Simulation summary

We ran r²SCAN and HSE06 on MnV4Se8 [F-43m] and found that its highest polar longitudinal frequency is 320 cm-1.

When ErBi2O4I [P4/mmm, #123] is calculated with DFT-r2SCAN, the highest polar longitudinal frequency is 526 cm-1.

When BaBiGaO4 [P21/m, #11] is calculated with DFT-r2SCAN, the highest polar longitudinal frequency is 715 cm-1.

When LiErSe2 [R-3m, #166] is calculated with DFT-r2SCAN, the highest polar longitudinal frequency is 319 cm-1.

When Y2Mo3O12 [P-421m, #113] is calculated with DFT-r2SCAN, the highest polar longitudinal frequency is 1006 cm-1.

When In2S3 [I41/amd] is calculated with DFT-r2SCAN, the highest polar longitudinal frequency is 360 cm-1.

When Rb2MnCl6 [Fm-3m] is calculated with r²SCAN+U+rVV10 and HSE06, the highest polar longitudinal frequency is 369 cm-1.

When HgCdS2 [Pmn21, #31] is calculated with r²SCAN and r²SCAN+rVV10, the highest polar longitudinal frequency is 297 cm-1.

We ran DFT-r2SCAN on SrCaZnF6 [P-31c, #163] and found that its highest polar longitudinal frequency is 471 cm-1.

When 2H-SiC [P63mc, #186] is calculated with DFT-r2SCAN, the highest polar longitudinal frequency is 979 cm-1. Experimentally, it has a zone-centre LO phonon of 968 cm⁻¹ (2H, 298 K, A1, Raman scattering).

When Sn(SeO3)2 [P21/c] is calculated with DFT-r2SCAN, the highest polar longitudinal frequency is 895 cm-1.

When AgSnO(AsO4) [C2/c, #15] is calculated with DFT-r2SCAN, the highest polar longitudinal frequency is 878 cm-1.

When AlCrF5 [Immm, #71] is calculated with r²SCAN+U and HSE06 (remark: has imaginary modes), the highest polar longitudinal frequency is 798 cm-1.

When Sc2WO6 [P42/mnm, #136] is calculated with DFT-r2SCAN, the highest polar longitudinal frequency is 798 cm-1.

We ran DFT-r2SCAN on YIn3S6 [P21/m, #11] and found that its highest polar longitudinal frequency is 345 cm-1.

When BiCuSF2 [Cmcm, #63] is calculated with DFT-r2SCAN, the highest polar longitudinal frequency is 453 cm-1.

When CoIrF6 [R-3, #148] is calculated with r²SCAN+U and HSE06, the highest polar longitudinal frequency is 648 cm-1.

When NiCrO(PO4) [C2/c, #15] is calculated with r²SCAN+U and HSE06, the highest polar longitudinal frequency is 1167 cm-1.

When Ca2CrTaO6 [P21/c, #14] is calculated with r²SCAN+U and HSE06, the highest polar longitudinal frequency is 783 cm-1.

When BaTeS3 [Pna21] is calculated with r²SCAN and r²SCAN+rVV10, the highest polar longitudinal frequency is 371 cm-1.

When wulfenite (PbMoO4) is calculated with DFT-r2SCAN, the highest polar longitudinal frequency is 893 cm-1.

We ran r²SCAN+U and HSE06 on MnAsO4·H2O [C2/c] and found that its highest polar longitudinal frequency is 3332 cm-1.

We ran DFT-r2SCAN on Sr2NbN3 [Cmc21] and found that its highest polar longitudinal frequency is 846 cm-1.

When Tl3NbSe4 [I-43m, #217] is calculated with r²SCAN and r²SCAN+rVV10, the highest polar longitudinal frequency is 322 cm-1.